DFT results

Formula	Functional	Remark	Thermochemical threshold energy at 0 K [eV]
the gas-phase dissociative electron attachment e⁻ + AlMe(iBu) → Al(iBu) + CH3⁻	PBE0-D3(BJ)//ωB97X-D3(BJ)	not checked against measurements	2.12
process RuOF(g) + e⁻ → RuF(g) + O⁺(g) + 2e⁻	B2GP-PLYP-D3(BJ)//ωB97X-D3(BJ)	not checked against measurements; a ground state's spin is unsure; spin-contaminated	19.00
gas-phase dissociative electron attachment e⁻ + SiBr(OMe)2 → SiBr(OMe)⁻ + OCH3	B2GP-PLYP-D3(BJ)//ωB97X-D3(BJ)	not checked against measurements	2.37
gas-phase dissociative electron attachment e⁻ + VCp2 → VCp⁻ + Cp	B2GP-PLYP-D3(BJ)//ωB97X-D3(BJ)	not checked against measurements; a ground state's spin is unsure	4.78